DFT results

scheelite-type yttrium vanadate in I41/a, Li dopant on a vanadium site (Li(V)), 1/8 substitution; DFT (PBEsol); cell spin magnetic moment 4 Bohr magnetons; max. atomic spin moment m_s 0.677 Bohr magnetons
ZrTiSe2Te2 in P2/m, sheet, 2 layers; TASK; workfunction 4.96 eV
SrCaSnO4 in Cmcm; WC; electron effective mass m* 0.35 m₀
ordered Y3GeSe1.5S0.5 in P-1, neutral vacant Se site (Va(Se)) (site 2 of 2), 36-atom simulation cell, with respect to the elemental phases; MACE-MPA-0 (machine-learned potential); energy of formation 4.24 eV
barium gold nitride (Ba2AuN2) in C2/c; r2SCAN+D4; formation enthalpy -0.71 eV atom⁻¹
Bi2Sb2S3 in R-3m, Sn substituting for Sb, 1 in 8; PET-OMAD-S+D3(BJ) (machine-learned potential); substitution energy E_sub 0.11 eV
HfIrAl5 intermetallic in P4/mmm, Ti dopant on a Hf site (Ti(Hf)), 1/4 substitution; DFT (PBEsol); substitution energy E_sub 0.19 eV
LiNbO2 in P63/mmc, As substituting for Li, 1 in 8; HSE06 hybrid DFT; computed width of the largest electronic gap close to E_F 1.475 eV; computed electronic gap between occupied and empty levels 1.475 eV; cell spin magnetic moment 2 Bohr magnetons; max. atomic spin moment m_s 0.745 Bohr magnetons
ordered Sn0.25Ge0.75Se0.75Te0.125S0.125 in Imm2; B3LYP (remark: doubtful: it includes the strain energy of another functional's geometry); mixing enthalpy with respect to Amm2 SnGe3Se3Te and Amm2 SnGe3Se3S 2.512 meV/atom
SrHN in Pnma; DFT (PBEsol); lattice parameter a 7.462 Å; unit-cell parameter b 3.897 Å; c-axis lattice parameter 5.577 Å; density 4.204 g cm⁻³; mean nearest-neighbour distance 1.533 Å; minimum nearest-neighbour distance 1.042 Å
ScHfPd6 intermetallic in P4/mmm, Cd dopant on a Pd site (Cd(Pd)) (next to 4 Hf and 8 Pd), 1/24 substitution; HSE06 hybrid DFT (remark: doubtful); substitution energy E_sub 1.02 eV
ordered AlP0.5As0.5 in Pmn21, (100) surface, t_film = 5.9 Å; r2SCAN meta-GGA; EA 4.36 eV
TeSe2 in C2; r2SCAN+rVV10; computed width of the largest electronic gap close to E_F 0.786 eV; computed electronic gap between occupied and empty levels 0.786 eV
Sc4As3Te in Cmmm, Lu dopant on a Sc site (Lu(Sc)) (next to 5 As and 1 Te), 1/16 substitution; HISS; electronic DOS in a window of about ±0.4 eV centered on the Fermi energy 0.223 states/eV per atom
strontium copper oxide (Sr2Cu3O5) in Cmmm, Rb dopant on a Sr site (Rb(Sr)), 1/8 substitution; DFT (PBEsol); substitution energy E_sub 3.90 eV
PtPd2Te3Se3 in R3, ultrathin sheet, 4 layers thick; r2SCAN+D3(BJ); cleavage energy 0.79 J/m^2